First-principles data

At the DFT (PBEsol) level, Pd2BiSb (P-6m2) (wavelength: 633, thickness: 10) shows a C* value in CIELAB colour space of 9, a flat-surface absorptance averaged over the solar spectrum of 27 %, a visible light transmission (VLT) at 10 nm film thickness of 29 %, a hyperbolic window width ΔE of 0.00 eV and a reflectivity difference ΔR between polarisations at λ = 633 nm of 6 points. At the DFT (PBEsol) level, CaZnGa (Imm2, No. 44) (wavelength: 633, thickness: 10) shows a C* value in CIELAB colour space of 6, a flat-surface absorptance averaged over the solar spectrum of 38 %, a luminous transmittance T_lum at a film thickness of 10 nm of 23 % and a hyperbolic window width ΔE of 0.00 eV. At the DFT (PBE) level, Ta3Be2 (P4/mbm, No. 127) (wavelength: 633, thickness: 10) shows a C* value in CIELAB colour space of 4, a flat-surface absorptance averaged over the solar spectrum of 42 %, a visible light transmission (VLT) at 10 nm film thickness of 33 %, a hyperbolic window width ΔE of 0.00 eV and a reflectivity difference ΔR between polarisations at λ = 633 nm of 5 points. At the DFT (PBEsol) level, NiPdSb2 (P-3m1, No. 164) (wavelength: 300, thickness: 10) shows a C* value in CIELAB colour space of 12, a flat-surface absorptance averaged over the solar spectrum of 33 %, a visible light transmission (VLT) at 10 nm film thickness of 30 %, a hyperbolic window width ΔE of 0.00 eV and a reflectivity difference ΔR between polarisations at λ = 300 nm of 0 points. At the DFT (PBEsol) level, YPd2Al (Fm-3m, No. 225) (wavelength: 633, thickness: 10) shows a C* value in CIELAB colour space of 31, a flat-surface absorptance averaged over the solar spectrum of 34 %, a luminous transmittance T_lum at a film thickness of 10 nm of 64 % and a hyperbolic window width ΔE of 0.00 eV. At the DFT (PBEsol) level, BaCdSbP (P4/nmm) (wavelength: 633, thickness: 10) shows a C* value in CIELAB colour space of 6, a flat-surface absorptance averaged over the solar spectrum of 54 %, a luminous transmittance T_lum at a film thickness of 10 nm of 42 % and a hyperbolic window width ΔE of 1.02 eV. At the DFT (PBEsol) level, CuSb2 (Pa-3, No. 205) (wavelength: 633, thickness: 10) shows a C* value in CIELAB colour space of 2, a flat-surface absorptance averaged over the solar spectrum of 25 %, a visible light transmission (VLT) at 10 nm film thickness of 13 %, a hyperbolic window width ΔE of 0.00 eV, a reflectivity difference ΔR between polarisations at λ = 633 nm of 0 points and an average C_abs/V of a small sphere in water (λ = 400–700 nm) of 8.3 μm² per μm³. At the r²SCAN+rVV10 level, La4Zn3As8 (P-42m, No. 111) (wavelength: 633, thickness: 10) shows a C* value in CIELAB colour space of 5, a flat-surface absorptance averaged over the solar spectrum of 54 %, a visible light transmission (VLT) at 10 nm film thickness of 42 %, a hyperbolic window width ΔE of 0.73 eV and a reflectivity difference ΔR between polarisations at λ = 633 nm of 11 points. At the r2SCAN meta-GGA level, zirconium diarsenide (P4/nmm, No. 129) (wavelength: 633, thickness: 10) shows a C* value in CIELAB colour space of 3, a flat-surface absorptance averaged over the solar spectrum of 45 %, a visible light transmission (VLT) at 10 nm film thickness of 20 %, a hyperbolic window width ΔE of 0.26 eV and a reflectivity difference ΔR between polarisations at λ = 633 nm of 13 points. At the DFT (PBE) level, YTe7 (Pm-3m, No. 221) (wavelength: 532, thickness: 10) shows a C* value in CIELAB colour space of 17, a flat-surface absorptance averaged over the solar spectrum of 12 %, a luminous transmittance T_lum at a film thickness of 10 nm of 53 % and a hyperbolic window width ΔE of 0.00 eV.